G0W0@r2SCAN run on α-NbO2 (I41/a) finished: theoretical excess of the least direct gap over the band gap by G0W0, before the exciton = 0.14 eV
G0W0@r2SCAN run on Mg2ScNbO6 (R3, No. 146) finished: theoretical excess of the least direct gap over the band gap by G0W0, before the exciton = 0.05 eV
G0W0@r2SCAN run on lithium orthoniobate (P4122, No. 91) finished: theoretical excess of the least direct gap over the band gap by G0W0, before the exciton = 0.11 eV
G0W0@r2SCAN run on LiSiBO4 (I-4, No. 82) finished: theoretical excess of the least direct gap over the band gap by G0W0, before the exciton = 0.55 eV
G0W0@r2SCAN run on magnesium fluorosilicate (R-3, No. 148) finished: theoretical excess of the least direct gap over the band gap by G0W0, before the exciton = 0.00 eV
G0W0@r2SCAN run on CsRb4GeO3(NH)(NH2) (P-1, No. 2) finished: theoretical excess of the least direct gap over the band gap by G0W0, before the exciton = 0.01 eV
G0W0@r2SCAN run on BaPrInTiO6 (Pc, No. 7) (remark: 4f levels left out) finished: theoretical excess of the least direct gap over the band gap by G0W0, before the exciton = 0.03 eV
G0W0@r2SCAN run on β-B2O3 (Cmc21) finished: theoretical excess of the least direct gap over the band gap by G0W0, before the exciton = 0.26 eV
G0W0@r2SCAN run on C20H18O2N4 (C2/m, No. 12) finished: theoretical excess of the least direct gap over the band gap by G0W0, before the exciton = 0.21 eV